Computed values

crystal & case & theory & remark & fraction of the CBM state localized on layer 1 from the bottom [%] & fraction of the CBM state localized on layer 2 from the bottom [%] & fraction of the CBM state localized on layer 3 from the bottom [%] & fraction of the CBM state localized on layer 4 from the bottom [%] \\
\hline
AbA-CaC-AbA-BaB stacking polytype of 4-layer MoSe$_{2}$ & registry given bottom first, anions in caps & rev-vdW-DF2 with spin-orbit coupling & not checked against measurements & 14 & 42 & 32 & 12 \\
a 4-layer stack of WS2 in AbA CaC BcB CbC stacking & sites lettered from the bottom, anions in capitals & r2SCAN+rVV10 & not checked against measurements & 5 & 22 & 47 & 26 \\
a 4-layer stack of BN in Ab Ba Ac Ca stacking & sites lettered from the bottom, anions in capitals & HSE06 on r2SCAN+rVV10 geometries & not checked against measurements & 6 & 25 & 43 & 26 \\
4-monolayer-thick MoS$_{2}$ film with AbA BcB CaC BcB stacking order & registry given bottom first, anions in caps & rev-vdW-DF2 with spin-orbit coupling & not checked against measurements & 29 & 39 & 22 & 10 \\